Simulation summary

| compound | case | method | remark | ¹⁷O quadrupole coupling constant (C_Q) [MHz] | quadrupole asymmetry parameter η |
|---|---|---|---|---|---|
| amorphous InGaZnO4 (cooled at 270 K/ps) | O atom (bonded to 2 Ga and 1 Zn; 2.62 Å from the defect) at interstitial H (charge -1; as H on metal; nearest metals Zn at 1.6 Å, Ga at 2.4 Å, Ga at 2.6 Å, Zn at 3.3 Å and Zn at 3.4 Å) | r²SCAN | such values missed their lab check; a learned potential made the glass; usually not the lowest form at this charge; includes a lasting rearrangement of the glass | 5.21 | 0.31 |